Ba2ZrSnO6 (Fm-3m), neutral Zr-on-Ba antisite, 40-atom cell by DFT (PBEsol) => largest on-site spin moment 0.837 μ_B
Ga1 In1 O3 (No. 148) by PBE+D3 (remark: doubtful: it includes the strain energy of another functional's geometry) => ΔHf -1.67 eV atom⁻¹
Se1 Sn2 Te1(11-20) (No. 166), 8.7 Å thick film by HSEsol => ionization potential 4.80 eV
Ge2SiN4 (I-42d) by r2SCAN meta-GGA => unit cell dimension a 6.728 angstrom, unit-cell parameter c 6.609 angstrom
Ge1 Sb2 Se2 Te2 (No. 160), isolated sheet, thickness 1 layer by HSE06 hybrid DFT (remark: doubtful) => electron affinity 5.12 eV
LiLaInGa5 (P4/mmm) by r2SCAN meta-GGA => calculated E_gap 0.00 eV
Al2 Si1(10-10) (No. 164), 7.4 Å thick film by PBE+D3 (remark: doubtful: it includes the strain energy of another functional's geometry) => specific surface energy 1.09 J m-2
CsCl-type BeNi(110), 9.1 Å thick film by vdW-DF-cx (remark: doubtful: it includes the strain energy of another functional's geometry) => specific surface energy 3.00 J m-2